At the optB88-vdW//r2SCAN+rVV10 level, the reaction Hf(NMe2)4 → C8H23HfN4* + H* (by C-H scission; Hf(NMe2)4 = tetrakis(dimethylamido)hafnium) at a full inhibitor layer of trimethoxy(propyl)silane (bound by Si(nPr)(OMe)3 → SiC5H13O2* + CH2O* + ½ H2; 2.0 per nm²) on clean molybdenum (110) surface (cell footprint 1.54 nm²) (remark: not checked against measurements; the inhibitors move aside, over an unknown barrier) shows an E_TS relative to the separated reactants of 0.28 eV, an activation energy E_a referenced to the adsorbed state of 1.26 eV, a shift of the transition-state energy by the inhibitor, inhibited less uninhibited surface, each at its best site of 3.05 eV and a reaction energy from the separated reactants to the adsorbed products of -0.74 eV.

According to a mean-field microkinetic model on r2SCAN+rVV10//rev-vdW-DF2 (worse than guessing on published processes), thermal ALD of TiSi2 on Si-terminated C54-TiSi2(111) from Ti(CH3)2Cp2, then SiH2Cl2 (doses: 10 Pa for 2 s then 100 Pa for 10 s, with 5 s purges) (remark: this model missed its lab check; the model has no sink for the precursor's carbon, so any that stays limits growth; saturation is unsure, as dense layers rebuild the surface; no growth of TiSi2, with solid SiC favoured; that may be false, as this functional puts deposition too far uphill) has a net Si gain per ALD cycle at a substrate temperature of 400 °C of 0.00 atoms/nm² and a net Ti gain per ALD cycle at a substrate temperature of 400 °C of 0.00 atoms/nm².

According to PBEsol ΔSCF on r2SCAN+rVV10 geometries, an Al atom (bonded to 2 Cl and C, and to 3 Rh of the surface) of intact adsorbed AlMeCl2 on adsorbate-free Rh(111) (surface coverage 1.01 nm⁻²) (remark: its lab check passed, but had no case like this; its calibration, in a metal, may not carry over) has an Al 2p3/2 BE (vs. E_F, one-point calibration to experiment) of 73.29 eV.

According to r2SCAN+rVV10, an N atom (in C2H6N; bonded to 2 C, and to Si of the surface) of reacted SiH3(NMe2) (split into SiH3 (on Si) and C2H6N (on Si)) on clean Si(100)-p(2×2) surface with asymmetric dimers (surface coverage 0.85 nm⁻²) (remark: other products may be lower) has a N–C bond length of 1.45 angstrom, a N(adsorbate)-Si(surface) bond distance of 1.73 angstrom and a height z (z = 0 at the top heavy atom of the adsorbate-free surface) of 1.4 angstrom.

At the ωB97M-V//ωB97X-D3(BJ) level, the gas-phase dissociation Zn(OEt) → Zn + OEt (remark: not checked against measurements; a structure keeps a stray imaginary mode) shows a bond dissociation energy at 0 K of 1.06 eV.

At the ωB97M-V//r2SCAN+rVV10 level, the reaction [C6H6N]* + HfCp2Me2 → Me* + [C6H6N]Hf(C5H5)2Me (HfCp2Me2 = bis(cyclopentadienyl)dimethylhafnium) at a full inhibitor layer of aniline (bound by aniline + OH* → C6H6N* + H2O; 4.2 per nm²) on amorphous HfO2 with 6.7 OH/nm² (cell footprint 1.19 nm²) (remark: not checked against measurements; one patch of a glass that a learned potential made) shows an E_TS relative to the separated reactants of 1.21 eV, an activation energy E_a referenced to the adsorbed state of 2.02 eV, a reaction energy from the separated reactants to the adsorbed products of -0.64 eV and a reaction energy to the fully separated products, referenced to the separated reactants of 0.48 eV.

At the scalar-relativistic r2SCAN level, a pair of neutral Ne and Cd atoms in vacuum (different orbitals for different spins, lowest state found) shows a ⟨S²⟩ at 1.1 Å of 0.00, a ⟨S²⟩ at 1.2 Å of 0.00, a ⟨S²⟩ at 1.3 Å of 0.00, a ⟨S²⟩ at 1.4 Å of 0.00, a ⟨S²⟩ at 1.5 Å of 0.00 and a ⟨S²⟩ at 1.6 Å of 0.00.

At the ωB97M-V//r2SCAN+rVV10 level, the reaction Sc* + 3 F* + 3 HBr(g) → Sc vacancy + ScBr3(g) + 3 HF(g) at a top Sc atom (originally bonded to 5 F) on ScF3(100) surface at its five-coordinated site (simulation cell with a 1.62 nm² cross-section parallel to the surface) (remark: r2SCAN+rVV10 missed its lab check on which materials etch; the vacancy's form may be peculiar to r2SCAN+rVV10) shows an overall reaction energy per atom removed of 5.80 eV.

At the HSE06 level, O_i defect in amorphous In-Ga-Zn oxide, cation ratio In:Ga:Zn = 1:3:2 (at a site where it rests at charge 0 as a peroxide ion, with O bonded to Ga at 1.87 Å, Zn at 2.03 Å, and O bonded to Zn at 2.13 Å, In at 2.20 Å, Fermi level at the conduction band minimum, against ½O2) (remark: a learned potential made the glass; not checked against measurements, and a related check on crystals missed; one site in one model) shows a formation energy at charge -2 of -1.25 eV.

According to PBEsol + non-self-consistent spin-orbit coupling on rescaled r2SCAN geometries, an unsupported (0001) film with a thickness of 1.75 nm, made of hexagonal MoP [P-6m2] (11 atomic planes, Mo termination on each side, ordered O adsorption on the top surface at 5.5 atoms nm⁻², [1-100] transport at 300 K) (remark: not checked against measurements) has a ballistic electrical conductance per unit width with a rigid -0.2 eV shift of the Fermi level of 12.6 G₀/nm, a ballistic electrical conductance per unit width with a rigid -0.1 eV shift of the Fermi level of 12.6 G₀/nm, a ballistic electrical conductance per unit width with a rigid +0.1 eV shift of the Fermi level of 12.1 G₀/nm and a ballistic electrical conductance per unit width with a rigid +0.2 eV shift of the Fermi level of 12.1 G₀/nm.

At the ωB97M-V//ωB97X-D3(BJ) level, the gas-phase dissociative ionization e⁻ + HCO → CH + O⁺ + 2 e⁻ (remark: not checked against measurements; unsure, as CCSD(T) disagrees) shows a thermochemical threshold E_th(0 K) of 22.07 eV.

According to r2SCAN, an O atom (bonded to 4 Zn; 2.91 Å from the defect) at an O vacancy holding one H (charge -1; as H on metal; the missing O was bonded to 2 Ga and 1 Zn; nearest metals Ga at 1.8 Å, Zn at 1.9 Å, Ga at 2.7 Å, Ga at 3.1 Å and Ga at 3.4 Å) in In-Ga-Zn oxide (amorphous, 1:1:4 metal atomic ratio) (remark: not checked against measurements; a learned potential made the glass; it may ionize in a larger cell; metals trap two of the electrons, and in HSE06 such forms are almost never as stable as charge +1; without the cell's charged background, about 0.2 eV higher per unit of positive charge; with the core hole its sign may differ) has an initial-state contribution to the O 1s binding energy shift from the average over O atoms in the defect-free film of -0.03 eV and a defect-induced initial-state shift in the O 1s binding energy of the same atom of -0.04 eV.